Computed values

According to DFT-LDA, TiAgCo2 (P4/mmm, tetragonal) has a net spin moment of 0.2 μB/atom.
At the GGA-PBEsol level, Hf5Co4Ge (P4/mmm, tetragonal) (remark: doubtful) shows a net spin moment of 0.2 μB/atom.